First-principles data

## Tl4ZnB4O9 (C2)
r2SCAN meta-GGA results
mean atomic volume: 15.6 Å3/atom

## ThBeGa2B (thorium beryllium gallium boride) (I4mm)
DFT (PBEsol) results
logarithmic average phonon frequency ω_log: 23.3 meV
defect-free London length λL: 49 nm
ξ_clean: 1324 nm
λ⟨ω²⟩: 424 meV²

## monoclinic GaInO3
a calculation of effective masses (r2SCAN on HSE06's structure, without spin-orbit coupling) results
minimum eigenvalue of the hole effective-mass tensor: 1.56 m_0
mh* along the heaviest direction: 24.32 m_0
vertical energy spacing from the valence band edge to the next band below: 0.34 eV
minimum vertical separation between the two lowest conduction bands near the CBM (r2SCAN): 3.74 eV
minimum splitting between the top two valence bands near the VBM: 0.10 eV

## ThFe2B6 (thorium iron boride) (Immm)
PBEsol, Reuss's bound at 300 K results
Reuss-averaged bulk modulus at 300 K (PBEsol): 253.7 GPa